{"compound": "triclinic Ti3MgLa4O12", "space_group": "#2", "method": "r2SCAN+U", "44 component of the elastic stiffness tensor in Voigt notation [GPa]": 89.4, "55 component of the elastic stiffness tensor in Voigt notation [GPa]": 92.6, "66 component of the elastic stiffness tensor in Voigt notation [GPa]": 81.9, "14 component of the elastic stiffness tensor in Voigt notation [GPa]": 1.6, "15 component of the elastic stiffness tensor in Voigt notation [GPa]": 6.1, "16 component of the elastic stiffness tensor in Voigt notation [GPa]": 1.5}
{"compound": "monoclinic GaAuV", "space_group": "#12", "method": "HSE06", "computed E_gap [eV]": 0.00}
{"compound": "rhombohedral PbRaF6", "space_group": "#148", "method": "r²SCAN", "minimum Pb–F interatomic distance [Å]": 2.08, "minimum Ra–F interatomic distance [Å]": 2.87}
{"compound": "orthorhombic AuCu2Mg", "space_group": "#59", "method": "r²SCAN", "C_abs/V of a small sphere in water (400–700 nm) [μm²/μm³]": 26, "C_abs/V of a small sphere in water (700–1350 nm) [μm²/μm³]": 1.9}
{"compound": "rhombohedral Fe2MgPbO6", "space_group": "#146", "method": "r2SCAN+U shifted to the HSE06 gap", "computed absorption onset relative to the band gap [eV]": 0.31, "photon energy at which the direct absorption coefficient reaches 10 μm⁻¹ [eV]": 3.29, "optical absorption coefficient for vertical transitions at a wavelength of 589 nm [per μm]": 0.00, "photovoltaic efficiency limit of a 0.5 μm film from direct optical transitions [%]": 6.5}
{"compound": "Sc2HfCu3", "space_group": "Cmmm", "method": "r²SCAN", "Sc-site V_zz [×10²¹ V/m²]": 0.57, "asymmetry parameter η of the Sc EFG tensor": 0.86, "abs(C_Q) for Sc [MHz]": 3.04, "highest Sc NQR frequency [MHz]": 0.599, "Hf-site V_zz [×10²¹ V/m²]": -6.33, "asymmetry parameter η of the Hf EFG tensor": 0.56}
{"compound": "Mn2Pd2Pt", "space_group": "Immm", "method": "r²SCAN", "Mn 3d partial density of states at the Fermi level per eV per Mn atom": 0.23, "Pd 4d partial density of states at the Fermi level per eV per Pd atom": 0.29, "Pt 5d partial density of states at the Fermi level per eV per Pt atom": 0.20}
{"compound": "monoclinic SnCu2Ca2", "space_group": "#15", "method": "r²SCAN", "46 component of the elastic stiffness tensor in Voigt notation [GPa]": 1.8}
{"compound": "Y3Ag2Si4", "space_group": "C2/m", "method": "r²SCAN", "closest Si–Si contact distance [Å]": 2.35, "minimum Ag–Si interatomic distance [Å]": 2.44, "minimum Y–Si interatomic distance [Å]": 3.00}
{"compound": "Y5Ni2Al", "space_group": "I4/mcm", "method": "r²SCAN", "ΔE_f [eV/atom]": -0.30}
{"compound": "trigonal BiZrHfAs", "space_group": "#164", "method": "r²SCAN", "position of the reflectivity dip [nm]": 520, "reflectivity at the dip [%]": 45}
{"compound": "monoclinic MgCu2Cs2Br6", "space_group": "#12", "method": "r2SCAN+rVV10", "mean Bader atomic volume of cesium [Å3]": 38.0, "mean Bader atomic volume of copper [Å3]": 15.3, "mean Bader atomic volume of magnesium [Å3]": 6.0, "mean Bader atomic volume of bromine [Å3]": 36.3}